Simulation summary

Q: What does r²SCAN+U give for Li₄NiWO₆ (C2)?
A: The energy of formation is -2.16 eV per atom.

Task: estimate the r²SCAN+SOC result for CaCrIn₅ (P4/mmm).
Answer: magnetic anisotropy constant 0.34 MJ/m³, magnetic anisotropy energy 0.36 meV per magnetic atom, magnetic anisotropy field 3.5 T, magnetic hardness parameter 2.66, bound on the energy product 12 kJ/m³ and spin magnetisation 0.25 T